[r2SCAN] Cu2 Na2 S4 Zr1 (001) surface (space group C2/m, monoclinic), top layer Na, then S, from the bulk band edges: ionisation energy = 2.64 eV
[r2SCAN] 4H-SiC (space group P63mc), interstitial C next to interstitial F (remark: the host may rearrange around C_i–F_i(+1); the host may rearrange around C_i–F_i(0)): (+/0) donor level above the valence band = 1.34 eV
[r2SCAN] In4 Rh2 Zr5 (space group Pbam, orthorhombic), one indium and one zirconium atom with their lattice sites swapped, charge: 0: formation energy of a close antisite pair = 2.00 eV
[r²SCAN with HSE06 band edges] baddeleyite-type niobium oxynitride (space group P2₁/c, monoclinic), O vacancy (remark: further charges may be stable): PL band width W(300 K) for hole capture by the +1 state = 0.42 eV
[r2SCAN] Ag1 Cr1 Hf1 S4 (101) surface (space group Imma, orthorhombic), top layer a half layer of Cr, then Ag: out-of-plane displacement of outer chromium atoms (positive away from the slab centre) = -0.56 Å
[r2SCAN] TbPtAl (space group Pnma), (001) surface, ending in Tb over Pt: surface energy γ = 1.58 J m⁻²
[HSE06] ordered AgGaSe₁.₅S₀.₅ (space group C2, monoclinic), Ga vacancy (remark: further charges may be stable): (+/0) donor level above the valence band = 0.47 eV, (+/0) donor level below the conduction band = 1.17 eV, (0/-) acceptor level above the valence band = 0.56 eV, (0/-) acceptor level below the conduction band = 1.08 eV, (-/3-) transition level above the valence band = 1.19 eV, (-/3-) transition level below the conduction band = 0.45 eV
[r²SCAN+U] ZnMn2F6 (space group P42/mnm), (100) surface, ending in 3 F over ZnMn2: mean tensile surface stress (τ11 + τ22)/2 = 0.7 N/m
[r²SCAN with HSE06 band edges] orthorhombic silver indium sulfide, S self-interstitial: number of unpaired electrons (q = +1) = 1, number of unpaired electrons (q = 0) = 0.00
[PBE0] IGZO (space group P2/m, monoclinic), Zn-on-Ga antisite complexed with the Ga vacancy, ordered alloy structure (remark: the host may rearrange around Zn_Ga–v_Ga(0); the host may rearrange around Zn_Ga–v_Ga(-1)): (0/-) acceptor level above the valence band = 1.96 eV
[HSE06] Hg2 Mg1 S3 (space group Cmc2₁, orthorhombic), Al atom occupying a Mg lattice site: (+/0) donor level above the valence band = 1.74 eV, (+/0) donor level below the conduction band = 0.01 eV
[r²SCAN with HSE06 band edges] As1 Mg1 P1 Si1 (space group Cc, monoclinic), Si vacancy (remark: further charges may be stable): number of unpaired electrons (q = +2) = 0.00, number of unpaired electrons (q = +1) = 1, number of unpaired electrons (q = 0) = 0.00, number of unpaired electrons (q = -2) = 0.00
[r2SCAN] In0.933B0.067N (space group P63mc), random alloy: mean separation between nearest-neighbor indium and nitrogen atoms = 2.16 Å, mean separation between nearest-neighbor boron and nitrogen atoms = 1.80 Å
[r2SCAN] Ru3 Si2 Y1 (112̄1) surface (space group P6/mmm, hexagonal), top layer a half layer of Ru, then YRu₂Si₂: work function Φ = 4.52 eV
[HSE06] potassium thioarsenate (011) surface (space group Pnma, orthorhombic), top layer a half layer of S, then S, from the bulk band edges: ionisation energy = 6.22 eV
[r²SCAN with HSE06 band edges] MgZn3Se4 (space group I-42m), F on Se's site, in the growth that favours it most: energy of formation for net charge +1 with the electron chemical potential at the VBM = 0.31 eV, energy of formation for net charge -1 with the electron chemical potential at the VBM = 4.62 eV
[r2SCAN] Nd2Ni2In (space group P4/mbm), (100) surface, ending in Nd over Ni: work function Φ = 2.79 eV
[HSE06] Ho1 Na1 Se2 (0001) surface (space group R3̄m, rhombohedral), top layer a half layer of Na, then Se, from the bulk band edges (remark: 4f levels left out): ionisation energy = 3.53 eV
[r2SCAN] Al8 C3 N4 (0001) surface (space group R3̄m, rhombohedral), top layer Al, then C: surface energy γ = 1.14 J m⁻²
[r2SCAN] CoV2Se4 (space group C2/m), (001) surface, ending in Se over half a plane of Co and V: work function Φ = 5.52 eV
[r²SCAN+U] ferropseudobrookite (iron dititanate), (023) slab, top layer O, then O, O and O, from the bulk band edges: electron affinity = 3.97 eV
[r2SCAN] Cu1 Ge1 S7 Y3 (101̄0) surface (space group P6₃, hexagonal), top layer a half layer of Cu, then 2 S: out-of-plane displacement of outer copper atoms (positive away from the slab centre) = -0.71 Å
[DD-RSH-CAM] As1 In1 Te1 Zn1 (space group R3m, rhombohedral), As vacancy (remark: further charges may be stable): (3+/+) transition level above the valence band = 0.16 eV, (3+/+) transition level below the conduction band = 1.05 eV, (+/0) donor level above the valence band = 0.79 eV, (+/0) donor level below the conduction band = 0.42 eV, (0/-) acceptor level above the valence band = 0.79 eV, (0/-) acceptor level below the conduction band = 0.42 eV
[HSE06] Bi2 Cu1 K1 S4 (space group Cmc2₁, orthorhombic), S vacancy, Wyckoff site 4a, x = 0, y = 0.43, z = 0.01 (remark: further charges may be stable): (2+/0) transition level above the valence band = 1.07 eV, (2+/0) transition level below the conduction band = 0.43 eV